| compound | symmetry | method | remark | result |
|---|---|---|---|---|
| intermetallic RhCo4 | R-3m | r2SCAN meta-GGA | - | density 9.674 g/cm^3; mean nearest-neighbour distance 2.491 Å; lattice constant a 2.557 Å; length of lattice vector c 30.81 Å; average distance from the Rh site to its 12 nearest neighbors 2.581 Å |
| cesium yttrium cadmium bromide (CsYCdBr6) | P312 | PET-OMAD-S+D3(BJ) (machine-learned potential) | doubtful: it relaxed to a cell whose proportions differ from the given one's by over 8% | Voigt–Reuss–Hill shear modulus 4.94 GPa; modulus of elasticity (Hill average) 13.34 GPa; C11 33.07 GPa; C12 19.10 GPa; C13 11.03 GPa; C33 11.84 GPa |